First-principles data

Si5C2F12 in P-43m; G0W0 from r2SCAN; calculated least direct gap by G0W0 with spin-orbit coupling 10.26 eV; calculated excess of the least direct gap over the band gap by G0W0 with spin-orbit coupling 0.00 eV